compound & system & functional & remark & C 1s BE (vs. E_vac of the adsorbate-free surface, one-point calibration to experiment) [eV] \\
\hline
OH-terminated α-cristobalite SiO2(101) bearing 4.9 single Si–OH groups per square nanometer & C atom (bonded to H, 2 C and Y; one of 12 alike) of intact adsorbed Y(MeCp)3, θ = 0.61 nm⁻² & HSE06 ΔSCF on r2SCAN+rVV10 geometries & its lab check passed, but had no case like this & 289.00 \\